Calculated properties

According to HSE06, Li4LaSb3O8 in I4mm (remark: doubtful: the cell and its end members may not have kept one structure) has a formation energy referenced to the P4/nmm phases of LiLaO2 and LiSbO2 of 24.00 meV per atom.